| Formula | Space group | Theory | Electronic part of the relative permittivity (ε_el) | Minimum optical phonon frequency at q = 0 [cm⁻¹] | Maximum phonon frequency ω_max at Γ (with NAC) [cm⁻¹] |
|---|---|---|---|---|---|
| NaMg3H2As3O12 | C2/c | r2SCANh | 2.75 | 51 | 2330 |